{"formula": "ordered Ga₀.₅Al₀.₅N (112̄0)", "sg": "R3m", "case": "6.3 Å thick film", "xc": "DFT (PBEsol)", "γ_surf [J/m²]": 2.16}
{"formula": "rutile WO2", "sg": "P42/mnm", "case": "(100) surface, 10.0 Å film", "xc": "DFT (PBE)", "γ_surf [J/m²]": 1.49}
{"formula": "Ag (001)", "case": "12.4 Å thick film", "xc": "DFT (PBE)", "γ_surf [J/m²]": 0.82, "lab value": "Ag (Fm-3m): mean surface energy = 1.14 J/m² (crystal-vapour)"}
{"formula": "FeVB₂ (010)", "sg": "Amm2", "case": "4.5 Å thick film", "xc": "DFT (PBE)", "γ_surf [J/m²]": 3.69}
{"formula": "PbAu₂BaO₄ (010)", "sg": "C2/m", "case": "7.6 Å thick film", "xc": "SevenNet-l3i5 (machine-learned potential)", "γ_surf [J/m²]": 0.29}
{"formula": "PtHgSn", "sg": "F-43m", "case": "(110) surface, 9.1 Å film", "xc": "PET-OMat-S (machine-learned potential)", "γ_surf [J/m²]": 0.61}
{"formula": "Zr₂N (100)", "sg": "P4₂/mnm", "case": "5.4 Å thick film", "xc": "DFT (PBEsol)", "γ_surf [J/m²]": 2.49}
{"formula": "CaZn2AsSb", "sg": "P3m1", "case": "(11-20) surface, 4.3 Å film", "xc": "DFT (r2SCAN)", "remark": "doubtful: it includes the strain energy of another functional's geometry", "γ_surf [J/m²]": 0.53}
{"formula": "HfNi2Si2", "sg": "I4/mmm", "case": "(100) surface, 7.4 Å film", "xc": "DFT (r2SCAN)", "remark": "doubtful: it includes the strain energy of another functional's geometry", "γ_surf [J/m²]": 2.43}
{"formula": "low quartz (SiO₂)", "case": "(0001) slab, 5.5 Å thick film", "xc": "PBE+D3(BJ)", "remark": "doubtful: it includes the strain energy of another functional's geometry", "γ_surf [J/m²]": 2.36, "lab value": "SiO2 (quartz, P3121): mean surface energy = 0.78 J/m² (powder)"}
{"formula": "MgZn3O4", "sg": "Amm2", "case": "(010) surface, 4.0 Å film", "xc": "DFT (LDA)", "remark": "doubtful: it includes the strain energy of another functional's geometry", "γ_surf [J/m²]": 3.00}
{"formula": "PbGeCSi (112̄0)", "sg": "P3m1", "case": "3.8 Å thick film", "xc": "MACE-MPA-0 (machine-learned potential)", "γ_surf [J/m²]": 0.67}
{"formula": "CdZnTe2", "sg": "P3m1", "case": "(11-20) surface, 9.0 Å film", "xc": "DFT (PBE)", "γ_surf [J/m²]": 0.15}
{"formula": "β-HgS", "sg": "F-43m", "case": "(110) surface, 8.3 Å film", "xc": "PW91", "remark": "doubtful: it includes the strain energy of another functional's geometry", "γ_surf [J/m²]": 0.17}
{"formula": "Ga₂Se₃ (101̄1)", "sg": "R3̄c", "case": "8.0 Å thick film", "xc": "DFT (PBEsol)", "γ_surf [J/m²]": 0.00}
{"formula": "Ti2Ag", "sg": "I4/mmm", "case": "(001) surface, 18.1 Å film", "xc": "EAM (force field)", "γ_surf [J/m²]": 1.65}